Simulation summary

[optB88-vdW//rev-vdW-DF2] H-H bond scission in adsorbed H2 to give 2 H* on Rh(111) precovered by 6.0 I nm⁻², surface cell area 1.01 nm² (remark: not checked against measurements): reaction energy at infinite separation of the adsorbed species = -0.29 eV